First-principles data

AlF2I adsorbed on NiAl(110) exposing both Al and Ni atoms was studied in detailed balance with unit sticking on RPBE//rev-vdW-DF2 (remark: the same calculation in rev-vdW-DF2 missed its lab check on binding energies; a bond is so stretched that an adsorbate may be little more than its pieces), where its base-10 logarithm of the desorption rate constant in s⁻¹ at 200 °C equals 6.1, its base-10 logarithm of the desorption rate constant in s⁻¹ at 300 °C equals 8.0 and its base-10 logarithm of the desorption rate constant in s⁻¹ at 400 °C equals 9.2. Within optB88-vdW//rev-vdW-DF2, dissociation of adsorbed SiH2Cl into SiHCl* and H* on Si-terminated NbSi2(10-12) (remark: the same calculation in rev-vdW-DF2 missed its lab check) is found to have a forward activation barrier from the adsorbed reactant of 0.16 eV. Within ωB97M-V//ωB97X-D3(BJ), the gas-phase dissociation SiH3CH2SiH2Me → CH3SiH2CH2SiH2 + H (parent molecule: 1,3-disilabutane) (remark: not checked against measurements) is found to have a bond dissociation energy at 0 K of 3.92 eV. Within ωB97M-V/SMD//B3LYP-D4, the third transition state in the aqueous cleavage of the Ge-Si bond of Ge(SiH3)(OH)2-SiH3 (a cluster model of SiGe) by F⁻ (3 further explicit waters, etchant at 1 mol/L, associative path; at this point: H transfer) is found to have an IAO atomic charge at the Ge centre of 1.32 e and an IAO charge on the leaving Si of -0.04 e. chlorine incorporated in place of oxygen in an amorphous oxide of In, Ga and Zn in the atomic ratio 1:4:1 (O site, originally CN = 3 with r(O–Ga) = 1.90, 1.90, 1.92 Å) was studied in DFT-r2SCAN (remark: a learned potential made the glass; not checked against measurements; one site in one model; may include the glass's own relaxation; includes a lasting rearrangement of the glass), where its (+1/-1) charge transition level below the CBM equals -0.41 eV. Within RPBE-D3//r2SCAN+rVV10, adsorbed Si2H6 on the hydroxylated (-111) surface of monoclinic ZrO2, with 4.5 bridging OH groups per nm² (undissociated, 0.75 molecules/nm²) (remark: not checked against measurements; a bond of the surface opens) is found to have an adsorption energy (negative if bound) of -0.45 eV. polar orthorhombic ZrO2 (space group 29) with a cation-site Ce fraction of 6.25% (in-plane lattice fixed to the polar phase's (001) plane at -3% biaxial strain, most stable orientation of this phase, one Zr30Ce2O64 special quasirandom structure) was studied in r2SCAN+rVV10, where its cell volume normalised by the number of cation sites equals 33.85 Å³ and its average in-plane normal stress, (σ_1 + σ_2)/2, tension positive equals -4.9 GPa. polar orthorhombic (Pca21) HfO2 with In on 3.12% of the cation sites and Nb on 3.12% of the cation sites (stress-free, one quasi-random Hf30InNbO64 cell) was studied in r2SCAN+rVV10 (remark: not checked against measurements), where its average high-frequency dielectric constant ε_∞ equals 4.79. Within r2SCAN-D4/SMD//B3LYP-D4, the aqueous cleavage of the Si-O bond of Si(OH)-O at a corner of the prism Si6O9, on the edge between its two triangles, whose other corners bear H (a cluster model of SiO2) by HF (microsolvated by 3 extra waters, 1 mol/L etchant, associative route) (remark: this method missed its lab check) is found to have a ΔG of the reactant complex vs. separated reactants (25 °C) of 19.8 kJ mol⁻¹, a Gibbs free energy change at 25 °C from the separated reactants to transition state 1 (Si-F bond-forming step) of 43.2 kJ mol⁻¹, a ΔG of the first intermediate (adduct) vs. separated reactants at 25 °C of 35.9 kJ mol⁻¹, a Gibbs free energy change from the isolated reactants to the second transition state (involving 2 H transfers) at 25 °C of 55.7 kJ mol⁻¹, a Gibbs free energy change from the separated reactants to the second intermediate, an adduct, at 25 °C of 54.0 kJ mol⁻¹ and a ΔG(TS3, Si–O cleavage) vs. separated reactants at 25 °C of 59.8 kJ mol⁻¹. Within DFT-r2SCAN, an In atom (bonded to 5 O and 1 H; to 5 O without the defect; 2.02 Å from the defect) at interstitial H (charge -1; as H on metal; nearest metals In at 1.8 Å, In at 2.0 Å, In at 2.4 Å, In at 3.2 Å and In at 3.6 Å) in amorphous In-Ga-Zn oxide (In:Ga:Zn = 4:1:1) (remark: such values missed their lab check, which had only other elements; a learned potential made the glass; the structure isn't a minimum in HSE06; usually not the lowest form at this charge; includes a lasting rearrangement of the glass) is found to have a QCC C_Q for In-115 of 283 MHz and a quadrupolar asymmetry of 0.40. the gas-phase dissociative ionization e⁻ + GaMeCl2 → GaCl2⁺ + CH3 + 2 e⁻ was studied in B2GP-PLYP-D3(BJ)//ωB97X-D3(BJ) (remark: not checked against measurements), where its E_th (thermochemical, 0 K) equals 11.28 eV. heavily doped SiGe (F-43m) with 3.12% substitution of Ge by Tl ([Tl] = 7.3×10²⁰ cm⁻³) (neutral dopants arranged periodically in an ordered alloy, fixed undoped r2SCAN cell, without spin-orbit interaction) was studied in LAK on r2SCAN geometries (remark: not checked against measurements), where its ΔE on doping of the lowest split VBM level equals -0.724 eV, its SW of the lowest VBM sublevel equals 13 %, its shift of the second-lowest VBM sublevel (doped − undoped) equals 0.211 eV and its spectral weight (SW) of the second lowest of the levels split from the top of the valence band equals 85 %.